DFT results

crystal, case, theory, remark, result
an O vacancy near the interface of orthorhombic Hf0.5Zr0.5O2(100) on amorphous SiO2, 3.0 Å into the orthorhombic Hf0.5Zr0.5O2 from interface 1, HISS, one site in one model; a nearby site is lower; a lower state of another sort isn't counted; the same calculation in HSE06 missed its lab check, ε(+2/+1) − E_VBM (orthorhombic Hf₀.₅Zr₀.₅O₂) 4.75 eV
NaCl-type MgO–CaO superlattice with (111) orientation, "space group R3̄m, 2 then 2 cation planes repeated, stress-free, pseudocubic axes c ≥ b ≥ a", DFT-PBEsol, the same calculation in PBEsol on the r2SCAN+rVV10 structure missed its lab check, optical dielectric constant along the a axis 3.66; ε∞ along b 3.66; ε∞ along c 3.66
the reaction CH3CH* → CH2CH* + H* on Si/Ti-terminated C54-TiSi2(131) (axes a < b < c), -, optB88-vdW//rev-vdW-DF2, not checked against measurements, ΔE_rxn (species adsorbed separately) 0.23 eV
amorphous La2Hf2O7, "reaction Hf-O + H2 → Hf-H + H-O of one molecule with one Hf-O bond, at one 2.15 Å bond picked for a low transition state and for a low product, with the attacked Hf bonded to 6 O, and the leaving O to 2 Hf and 2 La at angles of 90°, 123° and 126° to the bond", rev-vdW-DF2 on r²SCAN+rVV10 geometries, "barely checked against measurements; a learned potential made the glass; other bonds change too; probably about 0.2 eV too low, to judge by coupled cluster on molecules; the search is unsure in glasses with a metal", barrier height from the molecule's lowest-energy configuration adjacent to the bond 0.10 eV
MoCl₅* + SiCl₃* → MoCl₄* + SiCl₄* on Si-terminated h-MoSi₂(101̄1), -, harmonic transition-state theory on r²SCAN+rVV10//rev-vdW-DF2, the same calculation in rev-vdW-DF2 missed its lab check on barriers; the surface itself rearranges; further bonds break past the saddle, "log10 of the forward rate coefficient in s⁻¹ per surface site at 200 °C, for unit coverages of the reactants 1.5; log10 of the forward rate coefficient in s⁻¹ per surface site at 300 °C, for unit coverages of the reactants 3.5; log10 of the forward rate coefficient in s⁻¹ per surface site at 400 °C, for unit coverages of the reactants 4.9; log10 of the reverse rate constant in s⁻¹ at 300 °C, per site at unit coverages 5.2"
the reaction SiHBr3* → SiBr3* + H* on Si-terminated ZrSi2(021) (axes c < a < b), -, harmonic transition-state theory on r²SCAN+rVV10//rev-vdW-DF2, the same calculation in rev-vdW-DF2 missed its lab check on barriers, "log10 of the forward rate constant in s⁻¹ at 200 °C 11.1; log10 of the forward rate constant in s⁻¹ at 300 °C 11.4; log10 of the forward rate constant in s⁻¹ at 400 °C 11.5; log10 of the reverse rate constant in s⁻¹ at 300 °C, per site at unit coverages -1.8; common logarithm of the reaction probability per molecule striking the surface from the gas at 300 °C -1.4"
"4H-SiC(000-1), with one H on each top C atom, after replacing 12.2 H per nm² by I", 0.98 nm² cell, r²SCAN+rVV10, "a rebuilt layer, which a real surface needn't reach; on the hexagonally stacked one of this polytype's two terraces; this method missed its lab check on level shifts", "vacuum level offset between the modified and unmodified surfaces (modified minus unmodified), referenced to the bulk-like region of the slab 1.95 eV"
amorphous indium gallium zinc oxide with an atomic ratio of In:Ga:Zn = 1:1:4, "Zn atom (bonded to 4 O and 1 H; to 4 O without the defect; 2.04 Å from the defect) at an O vacancy with one H 4.2 Å away (charge -1; as H on metal; the missing O was bonded to 1 In and 3 Zn; the metals nearest to the vacant site are Ga at 1.5 Å, In at 1.8 Å, Zn at 2.5 Å, Zn at 2.6 Å and Zn at 3.3 Å)", HSE06 on r²SCAN geometries, "such values missed their lab check; a learned potential made the glass; metals trap two of the electrons, and in HSE06 such forms are almost never as stable as charge +1", electric quadrupole interaction constant C_Q(⁶⁷Zn) 19.5 MHz
"rupture of the Sc-N linkage in the Sc(OH)F(H₂O)-NHSc(OH)₂(H₂O) cluster (a model of ScN) by H₂O₂ with its O-O bond intact, in water", "microsolvated by 3 additional H2O, etchant at 1 M, associative route (new group binds the metal first), not the lowest identified", ωB97M-V/SMD//B3LYP-D4, "this method missed its lab check; the metal has fewer neighbors than in many solids, so may react far more easily than its film; the metal may hold too few waters; ωB97M-V's barriers on metals are below measured ones; forms with a further bridge, which can be much lower, were left out", largest free energy barrier at 25 °C measured from the reactants or any preceding minimum 56.9 kJ/mol
"hydroxylated monoclinic ZrO2(001), with 7.5 bridging OH per nm², after adsorbing 5.6 HCl per nm²", 1.07 nm² cell, HSE06//r²SCAN+rVV10, "a rebuilt layer, which a real surface needn't reach", "valence band edge of the top half of the slab, referenced to the vacuum level -9.01 eV; local LUMO energy in the slab's upper half (vacuum level as zero) -4.09 eV"
reaction Co(iPr-amd)2(g) + 2 SiH4(g) → CoSi2(s) + 2 CH3CH(CH3)NCCH2(g) + 2 CH3CN(g) + C2H4(g) + 7 H2(g), "iPr-amd: N,N'-diisopropylacetamidinate", optB88-vdW//rev-vdW-DF2, "this method missed its lab check, putting depositions too far uphill", "electronic reaction energy ΔEr 4.72 eV; thermodynamic driving force as ΔG of reaction at 200 °C, each gas at 1 bar -2.67 eV; thermodynamic driving force as ΔG of reaction at 300 °C, each gas at 1 bar -3.97 eV; thermodynamic driving force as ΔG of reaction at 400 °C, each gas at 1 bar -5.27 eV"
reaction Ni(iPr-dad)2* → Ni(iPr-dad)* + iPr-dad* on Al-terminated Ni2Al3(10-11), "iPr-dad: 1,4-diisopropyl-1,4-diazabutadiene", harmonic transition-state theory on optB88-vdW//rev-vdW-DF2, "the same calculation in rev-vdW-DF2 missed its lab check on barriers; the path may rise further; only an estimate, as no saddle converged", log10 of the forward rate constant in s⁻¹ at 200 °C 0.8; log10 of the forward rate constant in s⁻¹ at 300 °C 2.8; log10 of the forward rate constant in s⁻¹ at 400 °C 4.2; common logarithm of the reaction probability per molecule striking the surface from the gas at 300 °C 0.0